| crystal | space group | system | functional | density of states within about 0.2 eV of the Fermi energy [states/eV per atom] | spin polarization near E<sub>F</sub> [%] | highest spin magnetic moment among all atomic sites [Bohr magnetons] |
|---|---|---|---|---|---|---|
| AgAl<sub>4</sub>Ni<sub>3</sub> | R3m | (11-20) facet, 5.4-Å-thick slab | DFT-PBEsol | 1.040 | -50.89 | 0.740 |